Simulation summary

Compound & Symmetry & Functional & Result & measured \\
\hline
LaAuGe & P6$_{3}$mc & DFT-r2SCAN & density 9.46 g/cm³; energy above competing phases -44 meV/atom; cohesive energy 4.72 eV/atom; states at Fermi level 0.19 per eV per atom & - \\
rock-salt hafnium carbide & - & DFT-r2SCAN & density 12.66 g/cm³; energy above competing phases -80 meV/atom; cohesive energy 8.12 eV/atom; states at Fermi level 0.11 per eV per atom & density = 12.7 g/cm³ (face-centred cubic, theoretical density), cohesive energy = 8.225 eV per atom (NaCl type) \\
Sc$_3$NaS$_4$ & No. 65 & r2SCAN+rVV10 & density 3.26 g/cm³; cohesive energy 5.35 eV/atom; states at Fermi level 0.38 per eV per atom & - \\
AgAsSe & Pna2$_{1}$ & DFT-r2SCAN & density 5.43 g/cm³; cohesive energy 2.77 eV/atom & - \\